## the aqueous cleavage of the In-N bond of In(OH)2(H2O)-NH2 (a cluster model of InN) by OH⁻, 3 further explicit waters, etchant at 1 mol/L, hydrolysis
PBE0-D3(BJ)/SMD//B3LYP-D4 results
remark: this method missed its lab check; the metal has fewer neighbors than in many solids, so may react far more easily than its film; the metal may hold too few waters; ωB97M-V's barriers on metals are below measured ones
Δ‡G at 25 °C (greatest increase from the reactants or any preceding local minimum): 24.9 kJ/mol
log10 of the Eyring rate constant per bond (s⁻¹) at 25 °C and 1 M etchant: 8.4

## hydroxylated m-ZrO2(-111) with 4.5 bridging OH/nm², MoCl5 adsorbed on a full inhibitor layer of (dimethylamino)trimethylsilane (bound by SiMe3(NMe2) + H* → SiC3H9* + C2H7N; 3.0 per nm²), less one molecule per cell,, 1.33 nm² cell, gas at 10 Pa
transition-state theory on HSE06-D3(BJ)//r²SCAN+rVV10 results
remark: not checked against measurements; with estimated vibrations
log10 of the equilibrium fractional coverage of the molecular (non-dissociated) precursor state at 400 °C, ignoring its reactions: 0.0

## GaEt3 adsorbed on bare α-quartz SiO2(0001), closed by siloxane bridges, coverage 0.70 per nm², intact
r²SCAN+rVV10 results
shortest nonbonded distance from Ga of the adsorbed species to O of the substrate surface: 2.87 Å

## Hf6NiSb2 in P-62m, #189, r2SCAN structure
HSE06 + Boltzmann transport with a constant mean free path results
remark: the same calculation in r2SCAN missed its lab check; so anisotropic that a polycrystal's value can lie far from the mean
ordinary Hall effect (OHE) coefficient in a weak a-axis magnetic field at 295 K (negative for electrons): -0.345 ×10⁻¹⁰ m³/C
295 K low-field ordinary Hall coefficient (B along c, electrons negative, holes positive): 79.3 ×10⁻¹⁰ m³/C
ordinary Hall effect (OHE) coefficient averaged over orientations at 295 K (weak field, negative for electrons): 26.2 ×10⁻¹⁰ m³/C

## asymmetric 33.6° grain boundary (-2 -13 5)/(-3 -3 2) (Σ33) in fcc Rh
PBEsol + Landauer transport results
remark: the same calculation in r2SCAN missed its lab check
Sharvin-corrected specific resistance: 0.479 fΩ m²
mean reflection coefficient for electrons arriving from the (-2 -13 5) grain: 53.6 %
mean reflection coefficient for electrons arriving from the (-3 -3 2) grain: 50.6 %
Landauer conductance divided by cross-sectional area: 1.089 ×10¹⁵ S/m²

## dissociation of an isolated MgI2 molecule into MgI and I⁻ upon capture of a free electron
B2GP-PLYP-D3(BJ)//ωB97X-D3(BJ) results
remark: not checked against measurements
0 K thermochemical limit for the reaction: 0.41 eV

## (01-12) facet of InF3, reaction In* + 3 F* + HI(g) → In vacancy + InF2I(g) + HF(g) at a top In atom (originally bonded to 6 F), 1.17 nm² cell
r²SCAN+rVV10 results
remark: this method missed its lab check on which materials etch
overall reaction energy per atom removed: 4.02 eV

## HF-mediated Si–N bond cleavage in the Si(NH2)2F-NH2 cluster model of SiN_x in water, 3 further explicit waters, etchant at 1 mol/L, associative path
LC-ωPBE-D3(BJ)/SMD//B3LYP-D4 results
remark: this method missed its lab check; ωB97M-V's Si-N barriers are far below those from measured etch rates
Δ‡G at 25 °C (greatest increase from the reactants or any preceding local minimum): 31.8 kJ/mol
log10 of the Eyring rate constant per bond (s⁻¹) at 25 °C and 1 M etchant: 7.2

## gallium mononitride, zinc interstitial defect (Zn_i)
DFT (r2SCAN) results
nearest-neighbour Zn–N distance, charge state +2: 2.00 Å
nearest-neighbour Zn–N distance, charge state 0: 1.98 Å

## amorphous InGaZnO4 of low density (4.75 g/cm³)
hybrid DFT (HSE06) results
remark: a learned potential made the glass; not checked against measurements
average conduction-band electron effective mass: 0.329 m₀

## β-Si3N4(0001) covered with NH2 (6.0 nm⁻²) and NH (6.0 nm⁻²), band of the scissor of NH2 bonded to Si (4 modes per cell) at the reacting site after the step Mo(CO)6 → Mo(CO)5* + CO, 1.5 nm² cell
r²SCAN+rVV10 results
remark: such values missed their lab check in r2SCAN+rVV10; the product may have lower forms
intensity-weighted mean harmonic frequency: 1546 cm^-1
harmonic wavenumber with deuterium substituted for hydrogen: 1148 cm^-1

## monoclinic (P21/c) ZrO2 with Al on 6.25% of the cation sites and Ta on 6.25% of the cation sites, stress-free, one quasi-random Zr28Al2Ta2O64 cell
DFT (LDA) results
remark: not checked against measurements
ΔE vs. Pca2_1: -40.4 meV per formula unit